First-principles data

- B2InY2 (Cmmm, No. 65): r2SCAN meta-GGA real permittivity ε′ at 633 nm -4.1, dielectric loss factor ε″ at 633 nm wavelength 18